Simulation summary

harmonic transition-state theory on RPBE//rev-vdW-DF2 run on surface reaction CH2C(CH2)OH_ads → CH2C(CH2)O_ads + H_ads on single-crystal Ir(111) finished: log10 of the rate constant of the forward reaction in s⁻¹ at 200 °C = 7.9, log10 of the rate constant of the forward reaction in s⁻¹ at 300 °C = 8.7, log10 of the rate constant of the forward reaction in s⁻¹ at 400 °C = 9.3, log10 of the reverse rate constant in s⁻¹ at 300 °C, per site at unit coverages = 5.7
harmonic transition-state theory on rev-vdW-DF2 run on reaction Mo((CH3)3CN)2(N(CH3)2)2* → Mo((CH3)3CN)2(N(CH3)2)* + N(CH3)2* on Mo(110) precovered with 9.1 O per nm², surface cell area 1.75 nm² (remark: this method missed its lab check on clean surfaces' barriers; the layer rearranges into a higher form than its reference, and a lower one may exist; the saddle has no imaginary mode on a rigid slab; may be too fast, as any rise to the separated fragments isn't counted) finished: log10 of the rate constant of the forward reaction in s⁻¹ at 200 °C = 10.8, log10 of the rate constant of the forward reaction in s⁻¹ at 300 °C = 11.3, log10 of the rate constant of the forward reaction in s⁻¹ at 400 °C = 11.7
harmonic transition-state theory on optB88-vdW//rev-vdW-DF2 run on surface reaction Rh(C2H5)(PF3)2_ads → Rh(C2H4)(PF3)2_ads + H_ads on single-crystal Rh(111) (remark: the same calculation in rev-vdW-DF2 missed its lab check on barriers) finished: log10 of the rate constant of the forward reaction in s⁻¹ at 200 °C = 6.3, log10 of the rate constant of the forward reaction in s⁻¹ at 300 °C = 7.3, log10 of the rate constant of the forward reaction in s⁻¹ at 400 °C = 8.1, log10 of the reverse rate constant in s⁻¹ at 300 °C, per site at unit coverages = 5.6
harmonic transition-state theory on r²SCAN+rVV10//rev-vdW-DF2 run on reaction Ru(Me-amd)(CO)2* → Ru(Me-amd)(CO)* + CO* on Ru(0001), Me-amd: N,N'-dimethylacetamidinate (remark: the same calculation in rev-vdW-DF2 missed its lab check on barriers) finished: log10 of the rate constant of the forward reaction in s⁻¹ at 200 °C = 8.0, log10 of the rate constant of the forward reaction in s⁻¹ at 300 °C = 9.0, log10 of the rate constant of the forward reaction in s⁻¹ at 400 °C = 9.6, log10 of the reverse rate constant in s⁻¹ at 300 °C, per site at unit coverages = 7.0
harmonic transition-state theory on r²SCAN+rVV10//rev-vdW-DF2 run on surface reaction CH3CH(CH3)OH_ads → CH3C(CH3)OH_ads + H_ads on single-crystal W(110) (remark: the same calculation in rev-vdW-DF2 missed its lab check on barriers) finished: log10 of the rate constant of the forward reaction in s⁻¹ at 200 °C = 5.0, log10 of the rate constant of the forward reaction in s⁻¹ at 300 °C = 6.2, log10 of the rate constant of the forward reaction in s⁻¹ at 400 °C = 7.1, log10 of the reverse rate constant in s⁻¹ at 300 °C, per site at unit coverages = 2.1, log10 of the reactive sticking coefficient at 300 °C = -0.4
harmonic transition-state theory on r²SCAN+rVV10//rev-vdW-DF2 run on decomposition of adsorbed cyclo[C(CH2CH3)(SiH2)CHCHCHCH] to surface-bound ethylcyclopentadienyl and SiH2 on the ruthenium/silicon-terminated (110) face of CsCl-structured RuSi (remark: the same calculation in rev-vdW-DF2 missed its lab check on barriers) finished: log10 of the rate constant of the forward reaction in s⁻¹ at 200 °C = 3.7, log10 of the rate constant of the forward reaction in s⁻¹ at 300 °C = 5.6, log10 of the rate constant of the forward reaction in s⁻¹ at 400 °C = 7.0, log10 of the reverse rate constant in s⁻¹ at 300 °C, per site at unit coverages = 8.0
harmonic transition-state theory on rev-vdW-DF2 run on SiH3F* → SiH3* + F* on the Si-terminated C54-TiSi2(111) surface (remark: this method missed its lab check on barriers; the saddle has no imaginary mode on a rigid slab) finished: log10 of the rate constant of the forward reaction in s⁻¹ at 200 °C = 6.4, log10 of the rate constant of the forward reaction in s⁻¹ at 300 °C = 7.4, log10 of the rate constant of the forward reaction in s⁻¹ at 400 °C = 8.1, log10 of the reverse rate constant in s⁻¹ at 300 °C, per site at unit coverages = 7.8, log10 of the reactive sticking coefficient at 300 °C = -4.6
harmonic transition-state theory on optB88-vdW//rev-vdW-DF2 run on surface reaction cyclo[C(CH2CH3)CH2CH2CH2CH2](ads) → cyclo[C(CH2CH3)CH2CH2CH2CH](ads) + H(ads) on NiAl(110) with mixed Al/Ni termination (remark: the same calculation in rev-vdW-DF2 missed its lab check on barriers) finished: log10 of the rate constant of the forward reaction in s⁻¹ at 200 °C = 11.9, log10 of the rate constant of the forward reaction in s⁻¹ at 300 °C = 12.2, log10 of the rate constant of the forward reaction in s⁻¹ at 400 °C = 12.5, log10 of the reverse rate constant in s⁻¹ at 300 °C, per site at unit coverages = 7.3
harmonic transition-state theory on rev-vdW-DF2 run on decomposition of adsorbed Mo(NH3)(OH) to adsorbed Mo(NH3) and OH over the Mo/N-terminated (001) surface of β-Mo2N (remark: this method missed its lab check on barriers) finished: log10 of the rate constant of the forward reaction in s⁻¹ at 200 °C = 5.9, log10 of the rate constant of the forward reaction in s⁻¹ at 300 °C = 7.2, log10 of the rate constant of the forward reaction in s⁻¹ at 400 °C = 8.1, log10 of the reverse rate constant in s⁻¹ at 300 °C, per site at unit coverages = 9.9
harmonic transition-state theory on r²SCAN+rVV10//rev-vdW-DF2 run on formation of adsorbed HCl from RhCl* and H*, leaving Rh*, on Al/Rh-terminated RhAl(110) (remark: the same calculation in rev-vdW-DF2 missed its lab check on barriers) finished: log₁₀(k1/s⁻¹), forward step, per site with θ = 1 for each adsorbed reactant, T = 200 °C = -4.8, log₁₀(k1/s⁻¹), forward step, per site with θ = 1 for each adsorbed reactant, T = 300 °C = -1.5, log₁₀(k1/s⁻¹), forward step, per site with θ = 1 for each adsorbed reactant, T = 400 °C = 0.8, log10 of the reverse rate constant in s⁻¹ at 300 °C, per site at unit coverages = 11.7
harmonic transition-state theory on rev-vdW-DF2 run on the reaction SiH4* + I* → SiH3* + HI* on Si-terminated tetragonal MoSi2(112) (remark: this method missed its lab check on barriers) finished: log₁₀(k1/s⁻¹), forward step, per site with θ = 1 for each adsorbed reactant, T = 200 °C = 0.6, log₁₀(k1/s⁻¹), forward step, per site with θ = 1 for each adsorbed reactant, T = 300 °C = 2.5, log₁₀(k1/s⁻¹), forward step, per site with θ = 1 for each adsorbed reactant, T = 400 °C = 3.8, log10 of the reverse rate constant in s⁻¹ at 300 °C, per site at unit coverages = 8.9
harmonic transition-state theory on r²SCAN+rVV10//rev-vdW-DF2 run on the reaction Al(CH3)BrCl* → Al(CH3)Cl* + Br* on Al-terminated γ-TiAl(110) (remark: the same calculation in rev-vdW-DF2 missed its lab check on barriers; the slab's lower magnetic state isn't used) finished: log10 of the rate constant of the forward reaction in s⁻¹ at 200 °C = 10.9, log10 of the rate constant of the forward reaction in s⁻¹ at 300 °C = 11.1, log10 of the rate constant of the forward reaction in s⁻¹ at 400 °C = 11.3, log10 of the reverse rate constant in s⁻¹ at 300 °C, per site at unit coverages = 11.9, log10 of the reactive sticking coefficient at 300 °C = 0.0
harmonic transition-state theory on rev-vdW-DF2 run on decomposition of the PF adsorbate to F and P adatoms on silicon-terminated NiSi2(111) (remark: this method missed its lab check on barriers) finished: log10 of the rate constant of the forward reaction in s⁻¹ at 200 °C = 8.7, log10 of the rate constant of the forward reaction in s⁻¹ at 300 °C = 9.4, log10 of the rate constant of the forward reaction in s⁻¹ at 400 °C = 10.0, log10 of the reverse rate constant in s⁻¹ at 300 °C, per site at unit coverages = -6.2
harmonic transition-state theory on optB88-vdW//rev-vdW-DF2 run on elementary step CH3NCCH* + * → CH3N* + CHC* on Al-terminated RuAl(100) (remark: the same calculation in rev-vdW-DF2 missed its lab check on barriers) finished: log10 of the rate constant of the forward reaction in s⁻¹ at 200 °C = 1.7, log10 of the rate constant of the forward reaction in s⁻¹ at 300 °C = 3.7, log10 of the rate constant of the forward reaction in s⁻¹ at 400 °C = 5.2, log10 of the reverse rate constant in s⁻¹ at 300 °C, per site at unit coverages = 7.4
harmonic transition-state theory on RPBE//rev-vdW-DF2 run on reaction Al(CH3CH(CH2)CH3)2* → Al(CH3CH(CH2)CH3)* + CH3CH(CH2)CH3* on Al-terminated Al3Ta(110) (remark: only an estimate, as no saddle converged) finished: log10 of the rate constant of the forward reaction in s⁻¹ at 200 °C = 13.0, log10 of the rate constant of the forward reaction in s⁻¹ at 300 °C = 13.0, log10 of the rate constant of the forward reaction in s⁻¹ at 400 °C = 12.9, log10 of the reverse rate constant in s⁻¹ at 300 °C, per site at unit coverages = 12.1
harmonic transition-state theory on RPBE//rev-vdW-DF2 run on Cl atom transfer from adsorbed SiCl3I to the Si-terminated (112) surface of tetragonal WSi2, leaving SiCl2I* (remark: the reactant is unbound in this method, so this means little) finished: log10 of the rate constant of the forward reaction in s⁻¹ at 200 °C = 6.6, log10 of the rate constant of the forward reaction in s⁻¹ at 300 °C = 7.7, log10 of the rate constant of the forward reaction in s⁻¹ at 400 °C = 8.6
harmonic transition-state theory on r²SCAN+rVV10//rev-vdW-DF2 run on the reaction Al(N(CH3)2)I2* → AlI2* + N(CH3)2* on Al-terminated θ-CuAl2(001) (remark: the same calculation in rev-vdW-DF2 missed its lab check on barriers) finished: log10 of the rate constant of the forward reaction in s⁻¹ at 200 °C = 1.9, log10 of the rate constant of the forward reaction in s⁻¹ at 300 °C = 4.0, log10 of the rate constant of the forward reaction in s⁻¹ at 400 °C = 5.4, log10 of the reverse rate constant in s⁻¹ at 300 °C, per site at unit coverages = 5.2, log10 of the reactive sticking coefficient at 300 °C = 0.0
harmonic transition-state theory on rev-vdW-DF2 run on elementary step CH3N(CH3)CH2C(CH3)O* + O* → CH3N(CH3)CH2C(CH2)O* + OH* on Cu(111) (remark: this method missed its lab check on barriers; a lower minimum lies just before the saddle) finished: log₁₀(k1/s⁻¹), forward step, per site with θ = 1 for each adsorbed reactant, T = 200 °C = 11.2, log₁₀(k1/s⁻¹), forward step, per site with θ = 1 for each adsorbed reactant, T = 300 °C = 11.3, log₁₀(k1/s⁻¹), forward step, per site with θ = 1 for each adsorbed reactant, T = 400 °C = 11.3
harmonic transition-state theory on optB88-vdW//rev-vdW-DF2 run on reaction Al(CH2CHCH2)(N(CH3)2)2* → Al(CH2CHCH2)(N(CH3)2)* + N(CH3)2* on Al/Co-terminated CoAl(110) (remark: the same calculation in rev-vdW-DF2 missed its lab check on barriers; the program warned about an electronic state) finished: log10 of the rate constant of the forward reaction in s⁻¹ at 200 °C = 7.0, log10 of the rate constant of the forward reaction in s⁻¹ at 300 °C = 8.3, log10 of the rate constant of the forward reaction in s⁻¹ at 400 °C = 9.2
harmonic transition-state theory on optB88-vdW//rev-vdW-DF2 run on the reaction ring-C6* → chain-C6* on Al-terminated Al3Ti(110), chain-C6: a chain of bare carbon atoms, ring-C6: a ring of bare carbon atoms (remark: the same calculation in rev-vdW-DF2 missed its lab check on barriers; the surface itself rearranges) finished: log10 of the rate constant of the forward reaction in s⁻¹ at 200 °C = 3.0, log10 of the rate constant of the forward reaction in s⁻¹ at 300 °C = 4.9, log10 of the rate constant of the forward reaction in s⁻¹ at 400 °C = 6.2, lg(k_rev/s⁻¹) at 300 °C = -0.1
harmonic transition-state theory on RPBE//rev-vdW-DF2 run on the reaction CH2OH* → CHOH* + H* on Si-terminated TaSi2(10-12) finished: log10 of the rate constant of the forward reaction in s⁻¹ at 200 °C = 3.2, log10 of the rate constant of the forward reaction in s⁻¹ at 300 °C = 5.0, log10 of the rate constant of the forward reaction in s⁻¹ at 400 °C = 6.3
harmonic transition-state theory on r²SCAN+rVV10//rev-vdW-DF2 run on reaction Zn(iPr-amd)(C2H5)* → Zn(C2H5)* + iPr-amd* on Co(0001), iPr-amd: N,N'-diisopropylacetamidinate (remark: the same calculation in rev-vdW-DF2 missed its lab check on barriers) finished: log10 of the rate constant of the forward reaction in s⁻¹ at 200 °C = 10.5, log10 of the rate constant of the forward reaction in s⁻¹ at 300 °C = 10.7, log10 of the rate constant of the forward reaction in s⁻¹ at 400 °C = 10.9, log10 of the reverse rate constant in s⁻¹ at 300 °C, per site at unit coverages = 7.0, log10 of the reactive sticking coefficient at 300 °C = 0.0
harmonic transition-state theory on r²SCAN+rVV10//rev-vdW-DF2 run on CH2NH_ad → CHNH_ad + H_ad on IrSi (011) (Si-terminated, axes b < a < c) (remark: the same calculation in rev-vdW-DF2 missed its lab check on barriers) finished: log10 of the rate constant of the forward reaction in s⁻¹ at 200 °C = 10.0, log10 of the rate constant of the forward reaction in s⁻¹ at 300 °C = 10.6, log10 of the rate constant of the forward reaction in s⁻¹ at 400 °C = 11.0, log10 of the reverse rate constant in s⁻¹ at 300 °C, per site at unit coverages = 6.2, log10 of the reactive sticking coefficient at 300 °C = 0.0